Calculated properties

rev-vdW-DF2 predicts that a sheet of InOBr (space group Pmmn) (1 layer) has a cleavage energy E_cl of 0.21 J/m^2. DFT-PBEsol gives the (010) surface of PtNiCu2 (space group Cm) (6.6 Å film) an electronic density of states near the Fermi level (within about 0.2 eV) of 0.975 states/eV per atom, a spin polarisation of the electronic states near the Fermi level of -42.30 % and a largest on-site spin moment of 0.581 μ_B. SevenNet-l3i5 (machine-learned potential) predicts that TaNa3Sb2O9 (space group P-3m1, no. 164) has a volume of 12.5 Å3/atom. DFT-PBE gives the point defect V_S^{×} in a sheet of WS2 (periodic cell with 36 atoms) an electron affinity χ of 4.29 eV.